formula	space group	observed	functional	calculated energy gap [eV]
TlAgF2	P4/mmm	-	HSE06	2.6
CsAlI4	P2_1/c, #14	-	HSEsol	4.3
Hf9Os7Hg2Bi2	P4mm	-	r²SCAN+rVV10	0.0
Ba2YAsO6	Fm-3m, #225	-	HSE06	5.4
NaBiCu2O4	Imm2, #44	-	r2SCAN	0.4
Cu3NbS4	Fmm2, #42	-	HSE06	2.3
Cs4GeO4	P-42_1c, #114	-	r2SCAN	3.4
LiScS2	R-3m, #166	-	DD-r²SCANH	2.9
Na2TaNbO6	P2_1, #4	-	HSE06	3.9
Ag2Zn(CO3)2	R-3, #148	-	HSE06	3.1
Rb2AuI	P4/mmm	-	r2SCAN	1.9
H3SBr	R3m, #160	-	HSE06	5.6
NaAgO	P4_2/ncm, #138	-	HSE06	2.0
NaLi2NbO4	I-42m, #121	-	HSE06	6.6
HfNbI6	P-62m, #189	-	HSE06	0.0
Tl2Se	P31m, #157	-	HSE06	1.2
Al3B2P4O16(PO4)	I-4, #82	-	HSE06	8.1
(H3O)2LiAl3F12	R-3m, #166	-	GW (G0W0 from r²SCAN)	12.8
ZrMoI2Cl5	P2/c, #13	-	r²SCAN+U	2.3
LiSrBO3	C2/m, #12	LiSrBO3 (P21/c): optical gap 5.81 eV (powder, Gd-doped phosphor study, sol-gel, diffuse reflectance)	HSE06	5.8
Y3NiZn3Si2	P-62m	-	r2SCAN	0.0
Ta2O4TeI	Cm, #8	-	HSE06	1.0
CsRbPtAs2	Cmcm, #63	-	HSE06 with spin-orbit coupling	1.5
Ba2ZnSb2	Ibam, #72	-	HSE06	0.8